formula	space group	functional	lowest optical phonon at the zone centre (negative if imaginary) [cm⁻¹]
NiPo	P63/mmc	LDA	93.87